First-principles data

Sn(NMe2)4 adsorbed on Si(111), with one Cl on each top Si atom (molecular adsorption, coverage 0.87 nm⁻²) was studied in ωB97M-V//r²SCAN+rVV10 (remark: not checked against measurements), where its binding energy to the surface (negative if bound) equals -0.67 eV.

HBr adsorbate on GaN(0001) with H atop three out of four surface Ga atoms (molecular adsorption, coverage 0.95 nm⁻²) was studied in r²SCAN+rVV10 (remark: not checked against measurements; the slab has an unscreened polarization field; at best metastable, as a reacted form is lower in r2SCAN+rVV10), where its binding energy to the surface (negative if bound) equals -0.14 eV.

Within RPBE//rev-vdW-DF2, Ir(hfac)(CO)2 adsorbed on Ir(111) precovered with 5.6 CO per nm² (1.61 nm² cell, hfac: hexafluoroacetylacetonate) (remark: the same calculation in rev-vdW-DF2 missed its lab check on clean surfaces) is found to have a ΔE_ads (negative for stable adsorption) of 2.35 eV and a shift in adsorption energy vs. the clean surface (positive if weaker) of 2.42 eV.

Within RPBE//rev-vdW-DF2, Ru(hfac)2(CO)2 adsorbed on Ru(0001) precovered with 5.0 O per nm² (1.59 nm² cell, hfac: hexafluoroacetylacetonate) (remark: the same calculation in rev-vdW-DF2 missed its lab check on clean surfaces) is found to have a ΔE_ads (negative for stable adsorption) of 1.62 eV and a shift in adsorption energy vs. the clean surface (positive if weaker) of 0.59 eV.

Within HSE06-D3//r²SCAN+rVV10, GaCl3 adsorbed at the bare (-111) face of monoclinic ZrO2 (molecular adsorption, coverage 0.75 nm⁻²) (remark: not checked against measurements; counts from the monomer, though the vapour can be largely dimers) is found to have a binding energy to the surface (negative if bound) of -3.11 eV.

Within r²SCAN+rVV10, F2 adsorbed on hydroxylated monoclinic HfO2(001) with 7.6 × 10¹⁴ bridging OH per cm² (molecular adsorption, coverage 0.95 nm⁻²) (remark: not checked against measurements; at best metastable, as a reacted form is lower in r2SCAN+rVV10) is found to have a binding energy to the surface (negative if bound) of -0.22 eV.

SiH2Cl2 adsorbed on Si-terminated NiSi2(111) precovered with 15.6 Ni per nm² (1.15 nm² cell) was studied in r²SCAN+rVV10//rev-vdW-DF2 (remark: the same calculation in rev-vdW-DF2 missed its lab check on clean surfaces; an adsorbed state may be short-lived; it may split as it lands), where its ΔE_ads (negative for stable adsorption) equals -2.21 eV.

Ta(NMe2)5 adsorbed on bare Al(111) (coverage 0.91 per nm², intact) was studied in vdW-DF2 (remark: the same calculation in r2SCAN+rVV10 missed its lab check), where its binding energy to the surface (negative if bound) equals -0.78 eV.